Simulation summary

With r2SCAN on HSE06 geometries, we obtain for a pair made of fluorine incorporated on the oxygen sublattice and niobium incorporated on the hafnium sublattice in monoclinic HfO2 (charge 0, spin 1, on the O site with 3 Hf at a mean 2.08 Å, about C1 symmetry, nucleus: Nb with 6 O at 2.09 to 2.27 Å and 1 F at 2.22 Å, part of the defect and with the most spin) (remark: transition-metal guests' couplings missed their lab check; much of the isotropic part may be the PAW potential's error; the PAW potential put a test molecule's isotropic part far off; the orbital term is left out, and may be large; in a test radical the isotropic part was over 25% off the all-electron value) a ⁹³Nb isotropic hyperfine coupling constant of -271 MHz.
Calculations on the band of the antisymmetric N-C stretch of CH3 bonded to N (mixed with the rock of CH3 bonded to N; the higher in wavenumber of 2 such; one mode per cell) at the reacting site before the step NMe2* + H* → HNMe2 (earlier: HNMe2 dissociates at a bond to H) on uncovered (111) face of rhodium (1.0 nm² cell) with r2SCAN+rVV10 (remark: such values missed their lab check in r2SCAN+rVV10) yield a wave number (harmonic) of 1135 cm-1.
Calculations on a Si dangling bond (backed by three Si, a centre of the Pb family) (charge -1; 0.6 Å into the Si0.75Ge0.25 from the interface; nearest its centre are Si at 0.0 Å, Si at 2.3 Å and Si at 2.4 Å) in a stack of SiO2 on Si0.75Ge0.25(110) biaxially strained to the Si lattice constant with PBEsol on HSE06 geometries (remark: atoms' shifts narrowly missed their lab check; one small model of the interface) yield an initial-state contribution to the defect-induced Si 2p binding-energy shift ΔE_B of an individual atom 3.8 Å from the defect center (algebraically lower of 2 distinct shifts at that distance) of -0.39 eV, a change in Si 2p binding energy on introducing the defect (initial-state model, 2-atom average for the higher-valued of 2 kinds of site 3.8 Å from the defect centre) of -0.33 eV, an initial-state O 1s binding energy shift due to the defect, for a single atom 3.9 Å from the defect centre of -0.33 eV, an initial-state O 1s binding energy shift due to the defect, for a single atom 4.0 Å from the defect centre of -0.35 eV, a change in Si 2p binding energy on introducing the defect (initial-state model, 2-atom average at 4.1 Å from the defect centre) of -0.37 eV and an initial-state Si 2p binding energy shift due to the defect, for a single atom 4.2 Å from the defect centre of -0.39 eV.
Calculations on silver incorporated on the aluminum sublattice in wurtzite AlN (net spin 1 μB at charge -1 and 0 μB at charge -2) with r2SCAN meta-GGA (remark: the carrier changes its orbital on the way; from an extrapolated curve; such barriers missed their lab check, and real ones can be far lower) yield a height of the crossing point above the initial-state minimum in the configuration coordinate diagram, hole capture at q = -2 of 0.77 eV.